Simulation summary

| Compound | Space group | Case | Theory | Remark | Result |
|---|---|---|---|---|---|
| BaAg2GaSn | P4/nmm | (100) surface, 7.1 Å film | vdW-DF3-opt2 | - | WF 3.7 eV |
| CrIr₂Zn | P4/mmm | neutral Zn on the Cr site (Zn_{Cr}), 32-atom cell | PBEsol | - | electronic density of states near the Fermi level (within about 0.4 eV) 0.724 states/eV per atom |
| In₂Ga₃P₂Sb₃(010) slab | Cm | 4.2 Å film | PBEsol | - | surface formation energy 0.4 J m-2 |
| Mg₃CdZn₂O₆ | Pmm2 | - | r²SCAN | - | a 3.279 Å; length of lattice vector b 3.282 Å; c 13.92 Å |
| ScTiIr | Pnma | - | PBEsol | - | electronic density of states near the Fermi level (within about 0.4 eV) 0.946 states/eV per atom; isotropic shear modulus μ (Hill approximation) 39.27 GPa; E_Hill 107.7 GPa; Poisson's ratio (Voigt–Reuss–Hill average) 0.372; isotropic aggregate V_P 4.647 km/s; transverse sound velocity v_t of the polycrystalline aggregate 2.100 km/s |
| Zr2TaSe6 | - | neutral Ta-on-Zr antisite in a sheet, 36-atom cell | r²SCAN | - | thickness between the outermost atoms 3.205 Å; average nearest-neighbor outward relaxation at the defect site -0.063 Å; largest displacement magnitude among host-lattice atoms 0.096 Å |
| CaYAgS3 | C2/m | As substituting for S (next to 4 Ag and 2 Y), 1 in 18 | r²SCAN | - | ΔE_sub 2.1 eV |
| MoAl(110) slab | Fd-3m | 8.7 Å film | HSE06 | - | electronic density of states near the Fermi level (within about 0.2 eV) 0.457 states/eV per atom |
| Ti₂Nb₂CN₃ | P4mm | neutral vacant Nb site (Va_{Nb}) (next to 4 C and 2 N), 32-atom cell | optB86b-vdW | - | electronic density of states near the Fermi level (within about 0.4 eV) 0.430 states/eV per atom |
| Ti₂Ni₃Si₄ | P2₁/c | Zr at the Ti position (Zr_{Ti}), 1 in 8 | HSE06 | - | ΔE_sub -0.4 eV |
| TlMnVCl6 | P312 | (11-20) surface, 9.5 Å film | HSE06 | - | calculated band gap 2.5 eV |
| BaZn2Al5 | Immm | (100) surface, 4.2 Å film | HSE06 | - | calculated band gap 0.0 eV |
| TiMoC(11-20) slab | R3m | 7.5 Å film | r²SCAN | - | surface formation energy 3.2 J m-2 |
| SrCaHgP₂(100) slab | Cmc2₁ | 8.5 Å film | sX-LDA | - | calculated lowest direct bandgap 0.923 eV |
| AgAuCl₄ | C2/c | nanosheet, 1 layer | r2SCAN+D3(BJ) | - | electron effective mass 2.32 m₀ |
| Ga₇AlSb₈ | Pmm2 | - | LDA | - | calculated energy separation between the highest filled and lowest empty states 0.016 eV |
| AuO | I4₁/a | N at the O position (N_{O}), 1 in 16 | PBEsol | - | ΔE_sub 2.3 eV |
| La₄YSe₅(110) slab | I4/mmm | 6.0 Å film | r²SCAN | - | surface formation energy 0.5 J m-2 |
| wurtz-stannite AgCd₂GaSe₄ | - | - | PBEsol | - | direction-averaged hole mass m_h (harmonic mean) 0.149 m₀ |
| WAlO₄ | Cmmm | Sn at the W position (Sn_{W}), 1 in 4 | r²SCAN | - | a 6.343 Å; length of lattice vector b 6.566 Å; c 2.916 Å; average of the 6 shortest interatomic distances from the doping site 2.043 Å; atomic volume change ΔΩ/Ω_0 1.856 % |
| Se | - | (001) film, about 11 Å thick, with Te for the outermost Se | HSE06+D3(BJ) | doubtful: the cells may differ in a second way, such as a distortion that only some of them made, so their differences needn't come from the stated change | WF 5.3 eV |
| Ru₂Ni₃CuAl₆ | P4mm | neutral Cu on the Ru site (Cu_{Ru}) (site 2 of 2), 48-atom cell | r²SCAN | - | average nearest-neighbor outward relaxation at the defect site 0.016 Å; largest displacement magnitude among host-lattice atoms 0.073 Å |
| Cu5In | P-62m | Sn substituting for In, 1 in 6 | r²SCAN | - | a 4.607 Å; c 4.256 Å; average of the 12 shortest interatomic distances from the doping site 2.682 Å; atomic volume change ΔΩ/Ω_0 0.173 % |
| Ti3RhPt2 | P4/mmm | - | HSE06 | - | electronic density of states near the Fermi level (within about 0.2 eV) 0.786 states/eV per atom |